DFT results

We ran r²SCAN on the Rh_Cu-H_i pair in Cu (Fm$\bar{3}$m) (1.73 Å pair in a 108-site cell, 4 host atoms common to both first shells, H–Cu coordination number 5) and found that its shortest H-Cu distance is 1.86 Å.